Calculated properties

Within PBEsol, a Mg_i center in α-GaN (in the q = +2 charge state) is found to have a Mg–Ga distance (4th to 6th nearest Ga atoms) of 2.57 angstrom and a radial spring constant between magnesium and the 4th to 6th closest gallium atoms of 5.0 eV/Å².